Calculated properties

Calculations on a-InGaZnO4 (cooled at 270 K/ps) with interstitial H (charge -1, H bonded to an O whose In neighbours lie at 2.17 and 2.19 Å, next O at 1.47 Å from the H) with DFT (r2SCAN) (remark: a learned potential made the glass; this method's wavenumbers just missed their lab check) yield a harmonic O–H bond-stretching wavenumber of 2153 cm⁻¹, a d(O–H) of 1.048 angstrom and a net Bader charge of H of 0.61 e.